Calculated properties

the gas-phase dissociative electron attachment e⁻ + Cu(acac)(CO) → Cu(CO)⁻ (as loosely held pieces) + acac (acac: acetylacetonato) was studied in r2SCAN-D4//ωB97X-D3(BJ) (remark: not checked against measurements; a ground state's spin is unsure), where its thermochemical threshold energy at 0 K equals 4.16 eV.
Within B2GP-PLYP-D3(BJ)//ωB97X-D3(BJ), neutral loss of CO on electron ionization of gaseous W(CO)3(PH3) (products: W(CO)2(PH3)⁺ + CO + 2 e⁻) (remark: not checked against measurements; a ground state's spin is unsure) is found to have a thermochemical threshold energy at 0 K of 9.69 eV.
the gas-phase electron-impact dissociative ionization SiO2 + e⁻ → O⁺ + SiO + 2e⁻ was studied in CCSD(T)//ωB97X-D3(BJ) (remark: not checked against measurements), where its thermochemical threshold energy at 0 K equals 17.85 eV.
the gas-phase ion-pair formation e⁻ + AuO → Au⁺ + O⁻ + e⁻ was studied in r2SCAN-D4//ωB97X-D3(BJ) (remark: not checked against measurements; includes a large, rough spin-orbit shift), where its thermochemical threshold energy at 0 K equals 10.76 eV.
the process e⁻ + C(OH)2 → C(OH) + OH⁻ (dissociative attachment, gas phase) was studied in ωB97M-V//ωB97X-D3(BJ) (remark: not checked against measurements), where its thermochemical threshold energy at 0 K equals 3.00 eV.
the gas-phase dissociative electron attachment e⁻ + TeMeBr → TeMe⁻ + Br was studied in B2GP-PLYP-D3(BJ)//ωB97X-D3(BJ) (remark: not checked against measurements), where its thermochemical threshold energy at 0 K equals 0.53 eV.
the Sb⁻ + CF3 channel in DEA to Sb(CF3) in the gas phase was studied in PBE0-D3(BJ)//ωB97X-D3(BJ) (remark: not checked against measurements), where its thermochemical threshold energy at 0 K equals 0.94 eV.
the reaction OsO2Cl(g) + e⁻ → OsOCl⁻(g) + O(g) was studied in PBE0-D3(BJ)//ωB97X-D3(BJ) (remark: not checked against measurements), where its thermochemical threshold energy at 0 K equals 3.70 eV.
Within r2SCAN-D4//ωB97X-D3(BJ), the polar dissociation of an isolated CH2FBr molecule to CH2F⁺ and Br⁻ by electron impact (remark: not checked against measurements) is found to have a thermochemical threshold energy at 0 K of 8.77 eV.
the gas-phase dissociative electron attachment e⁻ + TaMeCl → TaMe⁻ + Cl was studied in CCSD(T)//ωB97X-D3(BJ) (remark: not checked against measurements; a ground state's spin is unsure), where its thermochemical threshold energy at 0 K equals 4.08 eV.
the gas-phase dissociative ionization e⁻ + ZnEt(vinyl) → ZnEt + C2H3⁺ + 2 e⁻ was studied in B2GP-PLYP-D3(BJ)//ωB97X-D3(BJ) (remark: not checked against measurements), where its thermochemical threshold energy at 0 K equals 11.95 eV.
dissociative ionization of gaseous Ru(CO)(PF3) by electron impact to give Ru(PF3) + CO⁺ + 2 e⁻ was studied in PBE0-D3(BJ)//ωB97X-D3(BJ) (remark: not checked against measurements; a ground state's spin is unsure), where its thermochemical threshold energy at 0 K equals 15.90 eV.
Within PBE0-D3(BJ)//ωB97X-D3(BJ), dissociative electron attachment to gas-phase RhOBr yielding Br⁻ and RhO (remark: not checked against measurements) is found to have a thermochemical threshold energy at 0 K of -0.45 eV.
the reaction FeOCl(g) + e⁻ → FeO⁻(g) + Cl(g) was studied in r2SCAN-D4//ωB97X-D3(BJ) (remark: not checked against measurements; a ground state's spin is unsure), where its thermochemical threshold energy at 0 K equals 2.65 eV.
Within ωB97M-V//ωB97X-D3(BJ), the gas-phase dissociative electron attachment e⁻ + SiMe2Cl2 → SiMe2Cl + Cl⁻ (remark: not checked against measurements) is found to have a thermochemical threshold energy at 0 K of 1.44 eV.
the gas-phase dissociative ionization e⁻ + tBuNHNH2 → NHtBu + NH2⁺ + 2 e⁻ (parent molecule: tert-butylhydrazine) was studied in PBE0-D3(BJ)//ωB97X-D3(BJ), where its thermochemical threshold energy at 0 K equals 13.72 eV.
Within B2GP-PLYP-D3(BJ)//ωB97X-D3(BJ), the reaction ZnClBr(g) + e⁻ → ZnCl⁻(g) + Br(g) (remark: not checked against measurements) is found to have a thermochemical threshold energy at 0 K of 1.70 eV.
Within B2GP-PLYP-D3(BJ)//ωB97X-D3(BJ), the gas-phase dissociative ionization e⁻ + ZnMe(CF3) → Zn(CF3) + CH3⁺ + 2 e⁻ (remark: not checked against measurements) is found to have a thermochemical threshold energy at 0 K of 12.87 eV.
Within B2GP-PLYP-D3(BJ)//ωB97X-D3(BJ), the gas-phase dissociative electron attachment e⁻ + AlPhCl2 → AlPhCl + Cl⁻ (remark: not checked against measurements) is found to have a thermochemical threshold energy at 0 K of 1.57 eV.
the gas-phase ion-pair formation e⁻ + In(SiMe3)Cl2 → InCl2⁻ + SiMe3⁺ + e⁻ was studied in r2SCAN-D4//ωB97X-D3(BJ) (remark: not checked against measurements), where its thermochemical threshold energy at 0 K equals 5.74 eV.
Within ωB97M-V//ωB97X-D3(BJ), the gas-phase ion-pair formation e⁻ + Al(NEt2) → Al⁻ + NEt2⁺ (rearranged) + e⁻ (remark: not checked against measurements) is found to have a thermochemical threshold energy at 0 K of 8.51 eV.
Within ωB97M-V//ωB97X-D3(BJ), the gas-phase dissociative ionization e⁻ + PdF3 → PdF2⁺ + F + 2 e⁻ (remark: not checked against measurements; a ground state's spin is unsure) is found to have a thermochemical threshold energy at 0 K of 13.40 eV.
Within B2GP-PLYP-D3(BJ)//ωB97X-D3(BJ), the gas-phase dissociative ionization e⁻ + TaCl3(OiPr) → TaCl3 + OiPr⁺ (rearranged) + 2 e⁻ (remark: not checked against measurements; a ground state's spin is unsure) is found to have a thermochemical threshold energy at 0 K of 10.39 eV.
Within PBE0-D3(BJ)//ωB97X-D3(BJ), the gas-phase ion-pair formation e⁻ + GeCl3(NHMe) → GeCl3⁻ + NHMe⁺ (rearranged) + e⁻ (remark: not checked against measurements) is found to have a thermochemical threshold energy at 0 K of 5.51 eV.
Within PBE0-D3(BJ)//ωB97X-D3(BJ), the gas-phase dissociative electron attachment e⁻ + Si(NMe2)(OEt) → Si(OEt) + NMe2⁻ (remark: not checked against measurements) is found to have a thermochemical threshold energy at 0 K of 3.41 eV.
Within ωB97M-V//ωB97X-D3(BJ), the gas-phase dissociative electron attachment e⁻ + Mo(NtBu)2Cl2 → Mo(NtBu)Cl2⁻ + NtBu (remark: not checked against measurements; far from the other functionals; a ground state's spin is unsure) is found to have a thermochemical threshold energy at 0 K of 2.59 eV.
the gas-phase ion-pair formation e⁻ + Cu(nacnac)(CO) → Cu(CO)⁻ (as loosely held pieces) + nacnac⁺ (rearranged) + e⁻ (nacnac: N,N'-dimethyl-2,4-pentanediiminato) was studied in B2GP-PLYP-D3(BJ)//ωB97X-D3(BJ) (remark: not checked against measurements; a ground state's spin is unsure), where its thermochemical threshold energy at 0 K equals 8.53 eV.
the formation of rearranged Pt(OAc)⁻ and neutral OAc by DEA to gaseous Pt(OAc)2 was studied in B2GP-PLYP-D3(BJ)//ωB97X-D3(BJ) (remark: not checked against measurements), where its thermochemical threshold energy at 0 K equals 2.51 eV.
Within PBE0-D3(BJ)//ωB97X-D3(BJ), the polar dissociation of an isolated SiH2I2 molecule to SiHI2⁺ and H⁻ by electron impact (remark: not checked against measurements) is found to have a thermochemical threshold energy at 0 K of 10.34 eV.
Within ωB97M-V//ωB97X-D3(BJ), the gas-phase dissociative electron attachment e⁻ + SnBr → Sn + Br⁻ (remark: not checked against measurements; an atom's spin-orbit lowering may be too small) is found to have a thermochemical threshold energy at 0 K of 0.05 eV.
Within CCSD(T)//ωB97X-D3(BJ), the gas-phase dissociative electron attachment e⁻ + LaH(OMe)2 → LaH(OMe)⁻ + OCH3 (remark: not checked against measurements) is found to have a thermochemical threshold energy at 0 K of 3.98 eV.
Within r2SCAN-D4//ωB97X-D3(BJ), the gas-phase electron-impact dissociative ionization SnHBr3 + e⁻ → H⁺ + SnBr3 + 2e⁻ (remark: not checked against measurements) is found to have a thermochemical threshold energy at 0 K of 16.26 eV.